{"formula": "ZnCdCu4Si2S8", "sg": "P-42m", "xc": "a search for surface states (r2SCAN)", "theoretical in-gap extent of unoccupied surface states below the bulk CBM [eV]": 0.00, "theoretical extension of filled surface states into the gap from the valence band edge [eV]": 0.00, "theoretical combined extension of occupied and unoccupied surface states into the gap [eV]": 0.00}
{"formula": "SnGa2MgN4", "sg": "I-42m", "xc": "a search for surface states (r2SCAN+rVV10)", "remark": "may differ on a face or cut of like energy", "theoretical in-gap extent of unoccupied surface states below the bulk CBM [eV]": 0.16, "theoretical extension of filled surface states into the gap from the valence band edge [eV]": 0.27, "theoretical combined extension of occupied and unoccupied surface states into the gap [eV]": 0.43}